Simulation summary

According to DFT (PBE), an atomically thin sheet of GeSb<sub>2</sub>SeTe<sub>3</sub> (remark: doubtful) has a VBM depth below vacuum of 4.4 eV.
According to DFT (r2SCAN), In<sub>5</sub>PSb<sub>4</sub> (R3m) (remark: doubtful) has a density of electronic states g(E) within roughly 0.4 eV on either side of the Fermi level of 0.035 states/eV per atom.
According to DFT (PBE), a neutral Si-on-Sn antisite in HfSnSi2O8 (I-4m2) (48-atom cell, from the pure elements) (remark: doubtful) has a defect formation energy of -0.2 eV.
At the DFT (r2SCAN) level, a neutral Y antisite on the Zn site in Y<sub>2</sub>ZnS<sub>4</sub> (yttrium zinc sulfide) (Fd-3m) (simulation box of 28 atoms) shows an average outward displacement of the defect's nearest neighbors of 0.165 Å and a max. displacement of host atoms of 0.166 Å.
According to rev-vdW-DF2, an atomically thin sheet of orthorhombic germanium monosulfide (Pnma) (N = 2 layers) (remark: doubtful) has a directional harmonic mean hole mass ⟨1/m<sub>h</sub>*⟩⁻¹ of 1.397 mₑ.
According to PBE+D3(BJ), a neutral S antisite on the Se site in ZrHfS<sub>2</sub>Se<sub>2</sub> (P-3m1) (simulation box of 24 atoms) has an average outward displacement of the defect's nearest neighbors of -0.022 Å and a max. displacement of host atoms of 0.023 Å.
According to DFT (PBE), a (001)-oriented surface of FeTi<sub>2</sub>S<sub>4</sub> (iron titanium sulfide) (C2/m) (slab thickness = 5.1 Å) (remark: doubtful) has an E<sub>vac</sub> − E<sub>F</sub> of 5.1 eV.
According to DFT (PBE), In<sub>2</sub>WO<sub>6</sub> (indium tungsten oxide) (P4<sub>2</sub>/mnm) has a lattice parameter along the a axis of 4.877 Å, a unit-cell parameter c of 9.648 Å, a crystal density of 7.373 g/cm3, an average nearest-neighbor distance of 1.987 Å and a shortest interatomic distance d<sub>min</sub> of 1.933 Å.